Simulation summary

DFT (r2SCAN) run on SrRu(BO3)2 (R-3) finished: formation energy per atom = -2.3 eV atom⁻¹